Calculated properties

Formula  Symmetry  System  Functional  Remark  Result  experiment
Al7BN8  Cm, No. 8  Au incorporated on the B sublattice, an ordered alloy  DD-RSH-CAM  spin-orbit coupling matters here, and is left out; less sure for a partly filled d or f shell  (-1/-2) CTL above the VBM 2.77 eV; (-1/-2) CTL below the CBM 3.12 eV  -
wurtzite beryllium oxide  P63mc, No. 186  Er incorporated on the Be sublattice  hybrid DFT (HSE06)  a charge may not be stable; the host's gap may be too narrow; this method missed its lab check; 4f levels left out  (-1/-2) CTL above the VBM 8.56 eV; (-1/-2) CTL below the CBM 1.01 eV; (-2/-3) CTL above the VBM 8.70 eV; (-2/-3) CTL below the CBM 0.87 eV  -
4H-silicon carbide  -  vanadium incorporated on the Si sublattice adjacent to a C-site vacancy, on the hexagonal site of C and the hexagonal site of Si, net spin 0 μB at charge -1 and 1 μB at charge -2, in a metastable form at charge -2  hybrid DFT (HSE06)  -  (-1/-2) CTL above the VBM 2.69 eV; (-1/-2) CTL below the CBM 0.45 eV  -
monoclinic zirconia  P21/c, No. 14  interstitial B  hybrid DFT (HSE06)  a lower state may be missing; the host's gap may be too narrow; this method missed its lab check  (+1/-3) CTL above the VBM 4.75 eV; (+1/-3) CTL below the CBM 0.54 eV  -
monoclinic HfO2  P21/c  W on Hf's site next to a vacancy of Hf, net spin 0 μB at charge -2 and 1 μB at charge -3  HISS  this method missed its lab check  (-2/-3) CTL above the VBM 4.36 eV; (-2/-3) CTL below the CBM 2.22 eV  -
sapphire (alumina)  -  Hf incorporated on the Al sublattice adjacent to N incorporated on the O sublattice, in its lowest form at each charge  DFT (r2SCAN)  not checked against measurements  (0/-1) CTL above the VBM 6.69 eV; pressure coefficient of the energy separation from the VBM up to the (0/-1) level 13 meV/GPa; d(EC − ET)/dp, 0/-1 level 37 meV/GPa  -
HfZrO4  Pc  N on O's site, on the O site with 2 Hf + 1 Zr neighbours at a mean 2.11 Å, net spin 1 μB at charge +2 and 0 μB at charge +1, in a metastable form at charge +2  DD-r2SCAN  -  (+2/+1) CTL above the VBM 2.00 eV; (+2/+1) CTL below the CBM 4.33 eV  -
ordered Mg0.75Cd0.25Te  P-43m, No. 215  Sb incorporated on the Cd sublattice, an ordered alloy  hybrid DFT (HSE06)  spin-orbit coupling matters here, and is left out; the host's gap may be too narrow  (+1/0) CTL above the VBM 1.69 eV; (+1/0) CTL below the CBM 1.07 eV; (0/-1) CTL above the VBM 2.12 eV; (0/-1) CTL below the CBM 0.64 eV  -
ordered In0.25Al0.75P  P-43m, No. 215  interstitial Ar, an ordered alloy  DD-RSH-CAM  the carriers may be the host's own; a lower state may be missing; this method missed its lab check  (+2/0) CTL above the VBM 0.83 eV; (+2/0) CTL below the CBM 1.72 eV  -
A-type lanthanum oxide  -  Ge incorporated on the La sublattice adjacent to a native O interstitial, in its lowest form at each charge  DD-r2SCAN  the pair may not be bound; not checked against measurements  (+2/+1) CTL above the VBM 1.21 eV; pressure coefficient of the energy separation from the VBM up to the (+2/+1) level -64 meV/GPa; d(EC − ET)/dp, +2/+1 level 67 meV/GPa  -
YAG (YAG)  Ia-3d, No. 230  Br incorporated on the O sublattice  G₀W₀@r2SCAN + r2SCAN relaxation energies  a charge may not be stable; an unsure finite-size correction; the carriers may be the host's own; the host's gap may be too narrow; not converged with the cell's size; not checked against measurements  (+5/+4) CTL above the VBM 0.52 eV  -
α-arsenic triselenide  -  Pd incorporated on the As sublattice, on the 4e site with 3 Se neighbours at a mean 2.42 Å  DD-RSH-CAM  less sure for a partly filled d or f shell  (+1/0) CTL above the VBM 0.52 eV; (+1/0) CTL below the CBM 1.64 eV; (0/-1) CTL above the VBM 1.03 eV; (0/-1) CTL below the CBM 1.13 eV  -
intralayer interstitial B in free-standing monolayer HfS2 (1T phase)  -  -  rev-vdW-DF2  the same atoms are lower as another defect; such values missed their lab check  (+2/+1) CTL above the VBM 0.17 eV; (+2/+1) CTL below the CBM 1.05 eV; vacuum-aligned ε(+2/+1) -6.35 eV  -
zinc-blende indium phosphide  -  Cu incorporated on the In sublattice, net spin 2 μB at charge 0 and 1 μB at charge -1  DD-r2SCAN  -  (0/-1) CTL above the VBM 0.33 eV; (0/-1) CTL below the CBM 1.15 eV  InP (F-43m): defect level above the valence band 0.06 eV (for Cu, acceptor)
rhombohedral bismuth telluride  -  interstitial W  DD-RSH-CAM  a lower state may be missing; spin-orbit coupling matters here, and is left out; less sure for a partly filled d or f shell; this method missed its lab check  (+3/+2) CTL above the VBM 0.66 eV; (+3/+2) CTL below the CBM 0.04 eV  -
zinc-blende gallium arsenide  -  Ta incorporated on the Ga sublattice, net spin 0 μB at charge +2 and 1 μB at charge +1  HISS  this method missed its lab check  (+2/+1) CTL above the VBM 0.13 eV; (+2/+1) CTL below the CBM 1.58 eV  -
LiNbO3-type lithium tantalate  -  Pd incorporated on the Li sublattice  G₀W₀@r2SCAN + r2SCAN relaxation energies  less sure for a partly filled d or f shell; a charge may not be stable; the host's gap is unsure; not converged with the cell's size; not checked against measurements  (+3/+2) CTL above the VBM 2.38 eV; (0/-1) CTL above the VBM 3.87 eV  -
B4C  Cm  interstitial Ar  hybrid DFT (HSE06)  the carriers may be the host's own; a lower state may be missing; the guest may have taken a host atom's site; the host's gap may be too narrow; this method missed its lab check  (+2/0) CTL above the VBM 1.49 eV; (+2/0) CTL below the CBM 2.32 eV; (0/-2) CTL above the VBM 2.97 eV; (0/-2) CTL below the CBM 0.84 eV  -
rock-salt lead selenide  Fm-3m, No. 225  interstitial Li  r2SCAN+rVV10 with HSE06 band edges + a hydrogenic model with r2SCAN's band mass  a lower state may be missing; spin-orbit coupling matters here, and is left out; this method missed its lab check  (+1/0) CTL above the VBM 0.72 eV; (+1/0) CTL below the CBM 0.00 eV  -
an extra Mo atom in amorphous SiOₓ with x = 1.75  -  mean over cells' lowest sites  DD-PBE0 on r2SCAN geometries  not checked against measurements; the glass is a bond-switching model  (+3/+2) CTL above the VBM 0.29 eV; (+2/+1) CTL above the VBM 2.62 eV; (+1/0) CTL above the VBM 4.17 eV  -
ferroelectric lithium niobate  -  Bi incorporated on the Li sublattice  hybrid DFT (HSE06)  spin-orbit coupling matters here, and is left out; the host's gap is unsure  (+4/+2) CTL above the VBM 1.94 eV; (+4/+2) CTL below the CBM 3.19 eV  -
rutile tin dioxide  P42/mnm, No. 136  Al incorporated on the Sn sublattice adjacent to Zn incorporated on the Sn sublattice, in its lowest form at each charge  DFT (r2SCAN)  the pair may not be bound; not checked against measurements  (-2/-3) CTL above the VBM 1.29 eV; pressure coefficient of the energy separation from the VBM up to the (-2/-3) level 8 meV/GPa; d(EC − ET)/dp, -2/-3 level 45 meV/GPa  -
cubic strontium titanate  Pm-3m, No. 221  Pd incorporated on the Sr sublattice  DD-RSH-CAM  less sure for a partly filled d or f shell; a charge may not be stable  (+2/+1) CTL above the VBM 1.30 eV; (+2/+1) CTL below the CBM 2.97 eV; (+1/0) CTL above the VBM 1.39 eV; (+1/0) CTL below the CBM 2.88 eV  -
beta-gallium oxide  -  S incorporated on the O sublattice adjacent to an O-site vacancy, in its lowest form at each charge  DFT (r2SCAN)  its two charges lie on unlike sites or axes; not checked against measurements  (+2/0) CTL above the VBM 2.05 eV; pressure coefficient of the energy separation from the VBM up to the (+2/0) level -26 meV/GPa; d(EC − ET)/dp, +2/0 level 71 meV/GPa  -
ordered inverse spinel zinc orthostannate  P4122, No. 91  Ru incorporated on the Sn sublattice  DD-RSH-CAM  less sure for a partly filled d or f shell; the host's gap may be too wide  (+1/0) CTL above the VBM 2.64 eV; (+1/0) CTL below the CBM 2.14 eV; (0/-1) CTL above the VBM 4.03 eV; (0/-1) CTL below the CBM 0.75 eV  -
α-GeSe  Pnma  Pd on Ge's site  G₀W₀@r2SCAN + r2SCAN+rVV10 relaxation energies  less sure for a partly filled d or f shell; a charge may not be stable; not converged with the cell's size; not checked against measurements  (0/-1) CTL above the VBM 0.62 eV; (-1/-2) CTL above the VBM 0.81 eV  -
wurtzite zinc oxide  -  Pt incorporated on the Zn sublattice, net spin 0 μB at charge 0 and 1 μB at charge -1, in a metastable form at charge 0  hybrid DFT (HSE06)  -  (0/-1) CTL above the VBM 2.25 eV; (0/-1) CTL below the CBM 0.29 eV  -
InAl7N8  Cm  Pt on In's site, an ordered alloy  DD-RSH-CAM  spin-orbit coupling matters here, and is left out; less sure for a partly filled d or f shell  (0/-1) CTL above the VBM 3.29 eV; (0/-1) CTL below the CBM 1.93 eV; (-1/-2) CTL above the VBM 4.11 eV; (-1/-2) CTL below the CBM 1.11 eV; (-2/-3) CTL above the VBM 4.70 eV; (-2/-3) CTL below the CBM 0.52 eV  -
diamond (carbon)  -  Be–vacancy pair, net spin 1 μB at charge +1 and 0 μB at charge 0  HISS  this method missed its lab check  (+1/0) CTL above the VBM 0.20 eV; (+1/0) CTL below the CBM 5.82 eV  -
luzonite Ga0.75Al0.25As  -  Si incorporated on the Ga sublattice, an ordered alloy  DD-RSH-CAM  a less sure level; may be too deep; this method missed its lab check  (+1/0) CTL above the VBM 1.86 eV; (+1/0) CTL below the CBM 0.03 eV  -
beta-silicon nitride  -  Tc incorporated on the Si sublattice, net spin 0 μB at charge -3 and 1 μB at charge -4, in a metastable form at charge -4  hybrid DFT (HSE06)  one charge is never the lowest (negative U); an unsure charge correction  (-3/-4) CTL above the VBM 5.76 eV; (-3/-4) CTL below the CBM 0.01 eV  -
magnesium oxide (MgO)  Fm-3m, No. 225  Os incorporated on the Mg sublattice, net spin 3 μB at charge +3 and 2 μB at charge +2  HISS  this method missed its lab check  (+3/+2) CTL above the VBM 1.86 eV; (+3/+2) CTL below the CBM 5.95 eV  -